Computed values

Ca2AgGaN (P21/m), (010) surface, 7.2 Å film; r²SCAN+SOC (remark: doubtful: it includes the strain energy of another functional's geometry); surface formation energy: 0.98 J/m^2